According to r²SCAN, interstitial Mo in Zn2SnO4 [P4122] (remark: the guest may have taken a host atom's site) has a distance from the Mo atom to its nearest neighbour, O (charge +4) of 1.96 Å and a distance from the Mo atom to its nearest neighbour, O (charge +3) of 2.06 Å.